Simulation summary

InNb$_3$O$_9$ [No. 4] by Boltzmann equation in the hybrid HSE06 → proportion of lattice thermal conductivity due to interband phonon tunnelling at 300 K (Boltzmann transport, HSE06) 51.03 %, maximum-to-minimum directional phonon thermal conductivity ratio at 300 K from HSE06 1.35, smallest principal value of the lattice thermal conductivity tensor at 300 K (HSE06) 1.32 W m-1 K-1, mode-averaged phonon linewidth normalized by frequency at 300 K with the HSE06 hybrid functional 5.2 %, average lattice thermal conductivity at 300 K from the Boltzmann transport equation (HSE06) 1.62 W m-1 K-1
ordered ZnTe$_{0.8}$Se$_{0.2}$ [No. 44] by HSE06 hybrid DFT → calculated minimum vertical gap between the valence and conduction bands 2.10 eV, calculated band gap with SOC 1.85 eV